Formula & Symmetry & Theory & Result & observed \\
\hline
trigonal Na$_2$ZrO$_6$ & P31m, #157 & r2SCAN & calculated least direct gap 3.00 eV & - \\
Gd$_{2}$MgFeO$_{6}$ & R$\bar{3}$, #148 & r²SCAN+U & calculated least direct gap 2.29 eV & - \\
anti-PbCl2-type cesium selenide & - & HSE06+D3 & calculated least direct gap 3.05 eV; density 4.64 g/cm³; energy above competing phases -172 meV/atom & Cs2Se (phase not stated): density = 4.39 g/cm³ (pycnometric) \\
hexagonal CuMnLi$_3$As$_2$ & P6$_3$mc, #186 & HSE06 & calculated least direct gap 1.25 eV & - \\